Crystal; Space group; System; Theory; Remark; Result
ZrSiO4; I4_1/amd, no. 141; P substitutional on Si next to a N substitutional on O (P_Si–N_O), charge -1, spin 1/2, about C1 symmetry, nucleus: P with 3 O at 1.55 to 1.57 Å and 1 N at 1.56 Å, part of the defect, 3.68 Å from the atom with the most spin; DD-PBE0 on HSE06 geometries; this charge is never the stable one; net spin within the atom's Voronoi cell 0.006 electrons
alpha-Al2O3; R-3c, no. 167; Zn substitutional on Al next to a Hf substitutional on Al (Zn_Al–Hf_Al), charge 0, atom: O with 2 Al at 1.84 Å, 1 Hf at 2.05 Å and 1 Zn at 2.31 Å, 2.0 Å from the defect; PBEsol ΔSCF on r²SCAN geometries; such values missed their lab check; binding-energy shift of the O 1s photoemission peak from its position in the defect-free material -0.40 eV
adsorbed nickel atom on freestanding single-layer MoS2 (2H phase) under a biaxial tensile strain of 4%; -; -; r²SCAN+rVV10 with spin–orbit coupling; such values missed their lab check; "(+1/0) defect level above the top of the valence band -0.22 eV; (+1/0) defect level below the bottom of the conduction band 1.09 eV; CTL (+1/0) w.r.t. vacuum -6.12 eV"
amorphous phase of In-Ga-Zn-O with 2:1:3 cation stoichiometry; -; "In atom (bonded to 6 O; 3.62 Å from the defect) at interstitial H (charge -1; as H on metal; nearest metals Zn at 1.9 Å, In at 1.9 Å, Zn at 2.1 Å, Zn at 2.2 Å and In at 3.4 Å)"; DFT (r2SCAN); "such values missed their lab check, which had only other elements; a learned potential made the glass; usually not the lowest form at this charge; includes a lasting rearrangement of the glass"; "indium-115 quadrupolar coupling C_Q 71 MHz; asymmetry η_Q of the quadrupole coupling tensor 0.05"
gallium zinc oxide (amorphous, 5 Ga per 1 Zn); -; "Ga atom (bonded to 5 O; 3.34 Å from the defect) at an O vacancy holding one H (charge +1; as H on metal; the missing O was bonded to 3 Ga; nearest metals Ga at 1.6 Å, Ga at 2.0 Å, Ga at 3.0 Å, Ga at 3.1 Å and Zn at 3.3 Å)"; HSE06 on r²SCAN geometries; "such values missed their lab check; a learned potential made the glass; includes a lasting rearrangement of the glass"; ⁷¹Ga quadrupolar coupling constant C_Q -18.1 MHz
Al-on-Si substitution near the SiO2/polar Al0.25Ga0.75N interfaces; -; Al0.25Ga0.75N(0001) metal face/a-SiO2 interface 1, 1.7 Å into the SiO2, at a site bonded to 4 O; hybrid DFT (HSE06); "one site in one model; involves a charge at which the stack's own anions bond to each other; this method missed its lab check; includes rebonding"; "defect level above the Al0.25Ga0.75N VBM for a change of charge from +1 to 0 with atoms frozen in the initial-state geometry 3.98 eV; reorganisation energy released in charge state 0 after vertical charge transition from +1 3.34 eV; total mass-weighted displacement, +1/0 4.3 amu^½ Å"
baddeleyite-type HfO2; -; Cu interstitial next to an In substitutional on Hf (Cu_i–In_Hf), charge +2, atom: In with 7 O at 2.11 to 2.34 Å and 1 Cu at 2.56 Å, part of the defect; DFT (r2SCAN); -; ground-state q_Bader(In) 1.98 e
amorphous phase of In-Ga-Zn-O with 1:1:2 cation stoichiometry; -; "Zn atom (neighbours O at 1.96, 1.98 and 2.03 Å; H at 1.73 Å; nearest metal Ga at 2.75 Å; 1.73 Å from the defect) at interstitial H (charge -1; as H on metal; nearest metals Zn at 1.7 Å, In at 2.0 Å, In at 2.8 Å, Zn at 3.1 Å and Ga at 3.4 Å)"; LAK ΔSCF on r²SCAN geometries; "not checked against measurements; a learned potential made the glass; usually not the lowest form at this charge; without the cell's charged background, about 0.2 eV higher per unit of positive charge"; Zn 2p chemical shift in binding energy, referenced to the average of all Zn sites in the defect-free film -0.12 eV
surface reaction CH3OH_ads → CH3O_ads + H_ads on Mo(321) with 3.0 × 10¹⁴ cm⁻² of preadsorbed (CH3)3CN; -; 1.67 nm² of surface per periodic cell; harmonic transition-state theory on RPBE//rev-vdW-DF2; "the layer has a lower arrangement that the search missed; the search may have missed a lower arrangement of the layer"; "log10 of the forward rate constant in s⁻¹ at 200 °C 10.7; log10 of the forward rate constant in s⁻¹ at 300 °C 11.2; log10 of the forward rate constant in s⁻¹ at 400 °C 11.6; log10 of the reverse rate coefficient in s⁻¹ per surface site at 300 °C, for unit coverages of the reacting species -3.4"
VAl3; I4/mmm, no. 139; cleavage along the (101) plane, tI8 D0₂₂, Al/Al termination, cut between layers 0.85 Å apart; DFT (r2SCAN); r2SCAN probably overstates the clean faces' magnetism; "energy per unit area to pull the two half-crystals rigidly apart by 1.4 Å 2.915 J m-2; energy per unit area to pull the two half-crystals rigidly apart by 1.9 Å 3.484 J m-2; energy per unit area to pull the two half-crystals rigidly apart by 2.6 Å 3.894 J m-2; energy per unit area to pull the two half-crystals rigidly apart by 3.6 Å 4.157 J m-2; ideal work of separation (rigid, fully separated) 4.285 J m-2"
scission of surface-bound CCHCHCHCCHCHC into surface-bound CHCHCCHCHC and CHC on Pt(111); -; -; rev-vdW-DF2; -; "C···C distance in the TS, breaking bond 2.41 Å; magnitude of the TS imaginary frequency with the slab atoms held fixed 285 1/cm; net adsorbate charge at the transition state from Bader analysis -0.40 e; change in forward activation energy on including zero-point energy -0.11 eV"
(Ca, Sn) co-doped layered hexagonal GaN with 12.5% Ca and 12.5% Sn on the cation sites, layers held flat; -; σ = 0, single SQS configuration, Ga36Ca6Sn6N48; r²SCAN+rVV10; the same calculation in HSE06 missed its lab check; calculated energy band gap (counting any defect levels) 0.94 eV
amorphous In-Ga-Zn oxide (In:Ga:Zn = 1:3:6); -; "Ga atom (neighbours O at 1.86, 1.89 and 1.91 Å; H at 2.09 Å; nearest metal Zn at 3.07 Å; 2.09 Å from the defect) with the most spin in its sphere at an O vacancy holding one H (charge 0; as H on metal; the missing O was bonded to 2 Ga and 2 Zn; nearest metals Ga at 1.8 Å, Ga at 2.1 Å, Zn at 2.5 Å, Zn at 2.9 Å and Zn at 2.9 Å)"; LAK on r²SCAN geometries; "not checked against measurements; a learned potential made the glass; the isotropic part lacks core polarization; this form is never the stable one in HSE06"; "⁶⁹Ga Fermi-contact hyperfine constant 1520 MHz; ⁶⁹Ga principal hyperfine coupling (smallest in magnitude) 1463 MHz; intermediate-magnitude principal value of the ⁶⁹Ga hyperfine tensor 1465 MHz; largest-magnitude ⁶⁹Ga A-tensor principal component 1633 MHz"
Ta4N3; I4/mmm, no. 139; Os substitutional on Ta (Os_Ta), NaCl-type lattice with ordered vacancies, most favourable of the nonequivalent sites; DFT (r2SCAN); -; "net Bader charge of osmium 0.18 e; Os magnetic moment 0 Bohr magnetons; trace of the relaxation volume tensor -2.3 Å^3; d_min(Os-N) 2.11 Å"
Ge(100)-(2×1), with one H on each dimer atom; -; "O atom (in HO3; bonded to H and O) of reacted O3 (turned into HO3 (with H from the slab, on Ge)), coverage 0.78 per nm²"; PBEsol ΔSCF on r²SCAN+rVV10 geometries; "other products may be lower; less sure, as electrons probably drifted into a level that the hole pulls down"; O 1s BE (vs. E_vac of the adsorbate-free surface, one-point calibration to experiment) 537.62 eV
monoclinic ZrO2; -; missing O atom next to a Cl substitutional on O (v_O–Cl_O), charge 0, spin 1/2, on the O site with 3 Zr at a mean 2.09 Å and the O site with 3 Zr at a mean 2.09 Å, about C1 symmetry, nucleus: Zr with 6 O at 2.03 to 2.32 Å and 1 Cl at 2.47 Å, 4.59 Å from the atom with the most spin; hybrid DFT (HSE06); -; "net spin within the atom's Voronoi cell 0.007 electrons; PAW-sphere s spin population of the atom 0.001 electrons; d-orbital spin population in the atom's PAW sphere 0.004 electrons"